DFT results

When the 1T-vanadium diselenide (0001) surface in P-3m1 is calculated with r2SCAN+rVV10, the surface energy is 0.20 J/m2.
When Na2ZnIn3 in R-3m is calculated with r²SCAN, the volume is 24.6 Å³/atom.
When CuIn3Se5 in P1 is calculated with r2SCAN+rVV10, the density is 5.55 g/cm³, the energy above competing phases is 4 meV/atom and the cohesive energy is 3.45 eV/atom.
When the Pd8In2Sb (113) surface in P4/mmm is calculated with r²SCAN, the surface energy is 1.22 J/m2.